[transition-state theory on optB88-vdW//r2SCAN+rVV10] non-crystalline SiO₂ with 4.1 surface OH groups per square nanometer, reaction O-H* + HfCp(NMe2)3 → O-Hf(NMe2)3* + CpH (HfCp(NMe2)3 = (cyclopentadienyl)tris(dimethylamido)hafnium), 1.45 nm² surface unit cell, gas-phase pressure of 10 Pa (remark: r2SCAN+rVV10 missed its lab check on sticking probabilities; a lower path may exist; includes a surface proton's move; one patch of a glass that a learned potential made; the slab has a lower form; with estimated vibrations): base-10 logarithm of the per-site net rate in s⁻¹ at 150 °C, assuming no competing reactions = -6.5, base-10 logarithm of the per-site net rate in s⁻¹ at 250 °C, assuming no competing reactions = -5.7, base-10 logarithm of the per-site net rate in s⁻¹ at 350 °C, assuming no competing reactions = -5.6, base-10 logarithm of the per-site net rate in s⁻¹ at 450 °C, assuming no competing reactions = -5.5